Simulation summary

Ruddlesden–Popper NaO4TiY (P-421m), F at the O position (FO)
functional: the study of a defect in HSE06 (on r2SCAN+rVV10's structures)
dopant donor level below the conduction-band bottom, by HSE06: 0.06 eV
defect's deepest level by HSE06, from the nearer band edge: 0.06 eV

orthorhombic GaLaO3 (Pnma), F at the O position (FO)
functional: a hydrogen-like model (on r2SCAN's band mass)
remark: a hydrogen-like estimate
dopant donor level below the conduction-band bottom, by HSE06: 0.01 eV
defect's deepest level by HSE06, from the nearer band edge: 0.01 eV

calcite-type BGaO3, F at the O position (FO)
functional: the study of a defect in HSE06 (on r2SCAN's structures)
dopant donor level below the conduction-band bottom, by HSE06: 0.31 eV
defect's acceptor level by HSE06, above the valence-band top: 5.95 eV
defect's deepest level by HSE06, from the nearer band edge: 0.31 eV